{"formula": "TaSnS4", "sg": "P2/m, No. 10", "xc": "rev-vdW-DF2", "mean density of states in a window of roughly ±0.2 eV centred on EF [states/eV per atom]": 0.422}
{"formula": "paraelectric SbSI", "sg": "Pnma, No. 62", "case": "Sb_S^{0}, supercell of 24 atoms", "experimental value": "undoped SbSI (paraelectric, Pnma): optical gap 1.95 eV (300 K, optical absorption edge)", "xc": "r2SCAN+D3(BJ)", "calculated largest gap near EF [eV]": 0.896, "calculated energy gap between occupied and unoccupied states [eV]": 0.070}
{"formula": "Hf5ZrAl2N2", "sg": "Cm, No. 8", "xc": "PBEsol", "mean density of states in a window of roughly ±0.4 eV centred on EF [states/eV per atom]": 0.512}
{"formula": "Cd2Zn3S4Se", "sg": "R3m, No. 160", "xc": "Stillinger-Weber (force field)", "incompressibility [GPa]": 76}
{"formula": "TiNbN2", "sg": "P3m1", "case": "(11-20) surface, 9.6 Å film", "xc": "PBEsol", "work function [eV]": 3.2}
{"formula": "TaMoN2", "sg": "Pmm2, No. 25", "case": "O_N (next to 2 Mo and 4 Ta), 25% O doping", "xc": "r2SCAN", "a-axis length [Å]": 2.916, "cell parameter along the b axis [Å]": 2.886, "c-axis length [Å]": 5.077, "average bond length at the dopant site (6 nearest neighbors) [Å]": 2.270, "relative variation of the volume per atom [%]": 1.938}
{"formula": "GaAl5As6", "sg": "C2/m, No. 12", "case": "Ga_Al^{0} (site 2 of 3), supercell of 36 atoms", "xc": "PBE", "mean density of states in a window of roughly ±0.4 eV centred on EF [states/eV per atom]": 0.295}
{"formula": "PdNiSi2", "sg": "P2_1/m, No. 11", "case": "V_Ni^{0}, 32-atom supercell, elemental reference states", "xc": "PBE", "formation energy [eV]": 1.8}
{"formula": "MgC2", "sg": "I4/mmm, No. 139", "case": "(001) facet, slab thickness = 8.4 Å", "xc": "HSE06@PBE", "calculated energy band gap [eV]": 4.0}
{"formula": "ScGaAlN3", "sg": "P3m1, No. 156", "case": "(11-20) facet, slab thickness = 4.6 Å", "xc": "PBE", "ionisation energy [eV]": 4.1}
{"formula": "PdNiGe2", "sg": "Pmn2_1, No. 31", "xc": "PBEsol", "heat of formation [eV per atom]": -0.4}
{"formula": "VNbC2", "sg": "P4/mmm, No. 123", "case": "(110) facet, slab thickness = 8.7 Å", "xc": "PBE", "mean nearest-neighbour distance [Å]": 2.075, "separation of the film's two opposite outermost atomic planes [Å]": 6.625, "smallest interatomic separation [Å]": 1.938}
{"formula": "WS2", "case": "substitutional vanadium on the tungsten site in a sheet, +0.5% in-plane biaxial strain, 25% V doping", "xc": "PBEsol", "work function [eV]": 5.8}
{"formula": "cubic diamond (C)", "case": "(111) facet, hydrogen-terminated film, 10.3 Å thick", "xc": "optB88-vdW", "ionisation energy [eV]": 3.7}
{"formula": "CoPt2Ni2", "sg": "Imm2, No. 44", "case": "(010) facet, slab thickness = 7.2 Å", "xc": "PET-OMat-S (machine-learned potential)", "surface energy σ [J m⁻²]": 2.2}
{"formula": "InGaSSe", "sg": "P3m1, No. 156", "xc": "PBE0", "calculated largest gap near EF [eV]": 1.998, "calculated energy gap between occupied and unoccupied states [eV]": 1.998}